With r²SCAN+rVV10, we obtain for Ba<sub>2</sub>Bi<sub>2</sub>O<sub>5</sub> [Pmn2<sub>1</sub>] a net magnetic moment of 0.0 μB/atom.